Computed values

crystal, symmetry, method, hole mass (harmonic mean over directions) [m_e]
tetragonal Ga₂SSe₂, #109, LDA, 0.353
tetragonal SnGaCuTe₄, #82, r2SCAN, 0.259